Calculated properties

triclinic lanthanum dimolybdate [P1]
functional: r2SCAN meta-GGA
non-SOC r2SCAN band gap: 3.11 eV

monoclinic Li4P2O8·4H2O [P2_1/c]
functional: r2SCAN + spin-orbit coupling
r2SCAN band gap with spin-orbit coupling: 4.63 eV